Simulation summary

DFT (PBE) gives SrSn2O3 (P21/m) a conduction-band effective mass of 0.57 m0.

DFT (PBEsol) predicts that MgZnW2O8 (P2) (+0.5% [001] uniaxial strain) has a conduction-band effective mass of 1.81 m0.

DFT (PBE) predicts that CaCdAsBr (Pmm2) (at 1 GPa) has a conduction-band effective mass of 0.25 m0.

DFT (PBEsol) predicts that SnGeS4 (I-4) (+1.6% [100] uniaxial strain) has a conduction-band effective mass of 0.35 m0.

DFT-LDA gives Sn4TeS3Se4 (P3m1) a conduction-band effective mass of 0.39 m0.

r2SCAN meta-GGA gives zirconium titanate (P2/c) (under biaxial strain of -1% in the (010) plane) a conduction-band effective mass of 0.75 m0.

DFT (PBE) predicts that NaLiTaNbO6 (R3) (remark: doubtful) has a conduction-band effective mass of 2.22 m0.

DFT (PBE) gives cubic strontium tin oxide (uniaxial ε_[111] = +2%, ε⊥ = 0) a conduction-band effective mass of 0.16 m0.

mBJ gives cubic BaTiO3 (Pm-3m) (+5.4% shear strain between [110] and [001]) a conduction-band effective mass of 0.76 m0. As measured, BaTiO3 (P4mm) has an electron mass of 6.5 m_e (n-type).

mBJ predicts that Ga3AlIn2N6 (P31m) (-3% [1-100] uniaxial strain) has a conduction-band effective mass of 0.23 m0.

PBE+D3(BJ) gives zinc blende gallium monophosphide (F-43m) a conduction-band effective mass of 0.31 m0. As measured, it has an electron mass of 0.25 m_e (n-type, cyclotron mass, B along [100], pulsed-field cyclotron resonance).

WC gives matlockite-type SrFI a conduction-band effective mass of 0.37 m0.